Computed values

| Formula | Case | Theory | Remark | log10 of the barrier-crossing rate in s⁻¹ per vacant site from the gas phase at 100 °C and 1 Torr | log10 of the barrier-crossing rate in s⁻¹ per vacant site from the gas phase at 200 °C and 1 Torr | log10 of the barrier-crossing rate in s⁻¹ per vacant site from the gas phase at 300 °C and 1 Torr | log10 of the barrier-crossing rate in s⁻¹ per vacant site from the gas phase at 400 °C and 1 Torr | log10 of the rate constant (s⁻¹) for reaction from the adsorbed state at 100 °C | log10 of the rate constant (s⁻¹) for reaction from the adsorbed state at 200 °C |
|---|---|---|---|---|---|---|---|---|---|
| α-cristobalite SiO2(101) with 4.9 single silanols per nm² | reaction O-SiH3* + MeNH2 → O-SiH2(NHMe)* + H2 (co-reactant's ligand exchange; following O-H* + SiH3(NiPr2) → O-SiH3* + HNiPr2; the grafted Si is bonded to one O of the surface), 1.63 nm² cell | transition-state theory on HSE06-D3(BJ)//r2SCAN+rVV10 with a ωB97M-V cluster correction | r2SCAN+rVV10 missed its lab check on barriers; a higher saddle may lie on the way | -9.0 | -7.2 | -6.1 | -5.3 | -8.7 | -4.7 |